DFT results

When Ag₂BaGeSe₂S₂ (C2) is calculated with r2SCAN+rVV10 and r2SCAN, the hole Fröhlich parameter α_h is 1.35, the polaron binding energy for holes is 25 meV, the m* (hole polaron) is 0.55 mₑ and the average longitudinal optical (LO) phonon energy is 18 meV.
When AgCuF₆ (silver copper fluoride) (P312) is calculated with r2SCAN meta-GGA, the shortest Cu–F distance is 1.88 Å and the shortest Ag–F distance is 2.06 Å.
When electrons in Mg₂CdZnS₄ (magnesium cadmium zinc sulfide) (I4̄2m) is calculated with r2SCAN + SOC, the max. power factor/τ (T = 300 K) is 2.0 ×10¹⁰ W/(m K² s), the max. power factor/τ (T = 600 K) is 5.4 ×10¹⁰ W/(m K² s) and the max. power factor/τ (T = 900 K) is 9.7 ×10¹⁰ W/(m K² s).
When holes in tin niobate (R3) is calculated with r2SCAN + SOC, the max. power factor/τ (T = 300 K) is 18 ×10¹⁰ W/(m K² s), the max. power factor/τ (T = 600 K) is 15 ×10¹⁰ W/(m K² s) and the max. power factor/τ (T = 900 K) is 13 ×10¹⁰ W/(m K² s).
We ran r2SCAN meta-GGA on Y₂Rh₂CuSi₃ (yttrium rhodium copper silicide) (Amm2) and found that its intraband plasma frequency Ω_p is 3.9 eV, its root-mean-square Fermi velocity is 0.50 ×10⁶ m/s, its Allen–Dynes logarithmically averaged phonon energy is 20 meV, its ħω̄_2 is 26 meV, its product λ⟨ω²⟩ of electron-phonon coupling strength and mean-square phonon energy is 210 meV² and its energy below which phonons contribute 50% of the EPC constant λ is 17 meV.
When Si2Te3S (Cm) is calculated with r2SCAN + SOC (remark: The undoped crystal's own electrons and holes change the coefficient by 10 μV/K or more up to 10¹⁹ per cm³ at 900 K, and the second set's often at heavier doping and lower temperature too. Those values hang on the gap, and on giving electrons and holes the same relaxation time. r2SCAN usually makes a gap too narrow. HSE06 gives these bands a gap of 1.38 eV), the intrinsic carrier concentration at 600 K is 1.4e+16 cm⁻³ and the intrinsic carrier concentration at 900 K is 5.3e+17 cm⁻³.
When pyrite-type plumbic oxide (T = 300 K) is calculated with r2SCAN meta-GGA, the ω at 50% κ_ph accumulation is 71 1/cm and the ω at 90% κ_ph accumulation is 182 1/cm.
When holes in cubic PbZrO3 (Pm-3m) is calculated with HSE06 + SOC, the max. power factor/τ (T = 300 K) is 32 ×10¹⁰ W/(m K² s), the max. power factor/τ (T = 600 K) is 79 ×10¹⁰ W/(m K² s) and the max. power factor/τ (T = 900 K) is 120 ×10¹⁰ W/(m K² s).